HSE06 run on tetragonal F5NaNbORb2 (#107) finished: sizes of the largest moments within atomic spheres (Nb) = 0.39 μB
r2SCAN run on orthorhombic La2O4SiTe (#57) finished: elastic constant (C44) = 50.4 GPa, elastic constant (C55) = 45.7 GPa, elastic constant (C66) = 42.5 GPa
r2SCAN run on orthorhombic intermetallic ZrNbMo (#74) finished: elastic constant (C44) = 61.2 GPa, elastic constant (C55) = 49.8 GPa, elastic constant (C66) = 48.8 GPa
r2SCAN+rVV10 run on rhombohedral intermetallic IrPdBi6 (#148) finished: energy of formation = 0.0 eV per atom
r2SCAN+U run on Ba2Ti2O5 (Pmmm) finished: colour CIELAB (L*) = 45, colour CIELAB (a*) = -7, colour CIELAB (b*) = -4, colour CIELAB (C*) = 9
r2SCAN run on tetragonal Sr2ZrPd3Sb4 (strontium zirconium palladium antimonide) (#115) finished: interband ε2 (0.5 eV) = 25, interband ε2 (0.75 eV) = 13, interband ε2 (1 eV) = 11, interband ε2 (1.25 eV) = 11, interband ε2 (1.5 eV) = 9.7, interband ε2 (2 eV) = 11
r2SCAN+rVV10 run on CeErSe3 (Cmcm) finished: electron mass (along a) = 0.35 m_e, electron mass (along b) = 0.82 m_e, electron mass (along c) = 0.83 m_e
r2SCAN+rVV10 shifted to the HSE06 gap run on monoclinic K2S6TeY2 (#12) finished: onset of direct absorption at 1 per μm = 3.10 eV, calculated onset above band gap = 0.05 eV, onset of direct absorption at 10 per μm = 3.15 eV, direct absorption at 589 nm = 0.00 per μm, efficiency of an ideal solar cell 0.5 μm thick by direct absorption = 3.4 %
r2SCAN run on rhombohedral intermetallic La4Sc (#166) finished: electrons per atom (filled shells, La 5d) = 2.4, band centre from the Fermi level (filled shells, La 5d) = -0.97 eV, electrons per atom (filled shells, La 4f) = 0.1, band centre from the Fermi level (filled shells, La 4f) = -0.65 eV, electrons per atom (filled shells, Sc 3d) = 1.6, band centre from the Fermi level (filled shells, Sc 3d) = -0.81 eV
r2SCAN+rVV10 run on triclinic Ag2BaGeSeTe3 (#1) finished: elastic constant (C45) = 2.2 GPa, elastic constant (C46) = 3.6 GPa, elastic constant (C56) = -3.4 GPa
r2SCAN run on orthorhombic AsCu2LaN (#63) finished: unscreened plasma energy of free electrons = 3.54 eV, least unscreened plasma energy over polarisations = 3.22 eV, lowest plasmon = 14.45 eV, sunlight absorbed by an opaque piece = 57 %, daylight through a 10 nm film = 39 %, width of hyperbolic range = 0.00 eV
r2SCAN run on RhZnGa4 (I4/mcm) finished: bulk modulus = 101 GPa
HSE06 run on monoclinic Ba4Co4La2O15Sr2 (#9) finished: calculated least direct gap = 3.13 eV
r2SCAN run on orthorhombic EuSi6 (europium silicide) (#63) finished: elastic constant (C44) = 46.3 GPa, elastic constant (C55) = 65.8 GPa, elastic constant (C66) = 56.2 GPa
r2SCAN run on Y2Rh3IrGe4 (P-4m2) finished: calculated band gap with spin-orbit coupling = 0.00 eV
r2SCAN+U shifted to the HSE06 gap run on trigonal BiNiNpO6 (bismuth nickel neptunium oxide) (#163) finished: calculated onset above band gap = 0.08 eV, onset of direct absorption at 10 per μm = 2.89 eV, direct absorption at 589 nm = 1.7 per μm, efficiency of an ideal solar cell 0.5 μm thick by direct absorption = 20.4 %
r2SCAN+rVV10 run on monoclinic BiSn5Se6 (bismuth tin selenide) (#12) finished: absorption of a small sphere in water (400 to 700 nm) = 9.0 μm²/μm³, absorption of a small sphere in water (700 to 1350 nm) = 3.2 μm²/μm³
r2SCAN+rVV10 run on orthorhombic Cs2Na2ZrTe4 (cesium sodium zirconium telluride) (#21) finished: energy of formation = -1.2 eV per atom
r2SCAN run on hexagonal AuGe (gold germanide) (#194) finished: permittivity at 633 nm (ε1) = -28, permittivity at 633 nm (ε2) = 30
r2SCAN+rVV10 run on triclinic (NH4)2Mg3(HPO4)4·8H2O (#2) finished: electrons per atom (filled shells, O 2p) = 5.1, band centre from the valence band top (filled shells, O 2p) = -2.91 eV
r2SCAN run on ScPd15Zn4 (P4/mmm) finished: colour CIELAB (L*) = 81, colour CIELAB (a*) = 0.00, colour CIELAB (b*) = 1, colour CIELAB (C*) = 1
r2SCAN run on CaLaOsO6 (P312) finished: nearest neighbours (Os–O) = 1.88 Å, nearest neighbours (Ca–O) = 2.29 Å, nearest neighbours (La–O) = 2.44 Å
r2SCAN shifted to the HSE06 gap run on willemite-type GeO4Zn2 finished: refractive index at long wavelengths = 1.74, electronic permittivity = 3.04, refractive index at 589 nm = 1.77, birefringence at long wavelengths = 0.023, birefringence at 589 nm = 0.024, Abbe number = 34 [measured: refractive index = 1.769 (hexagonal, at 589 nm, in the basal plane)]
r2SCAN run on trigonal AcScRuO6 (actinium scandium ruthenium oxide) (#149) finished: energy of formation = -2.5 eV per atom